monoclinic Hf2Ti4In3 (C2/m), neutral Hf_Ti (next to 1 Hf, 6 In and 5 Ti), 27-site supercell, all Δμ = 0 relative to the elemental phases by HSE (remark: doubtful: it includes the strain energy of another functional's geometry) => energy of formation -0.08 eV
Rb2ZnTe2 (Ibam), P substituting for Te, 1 in 12 by r2SCAN+rVV10 => computed widest DOS gap near the Fermi level EF 1.497 eV, computed E_gap (HOMO-LUMO) 0.792 eV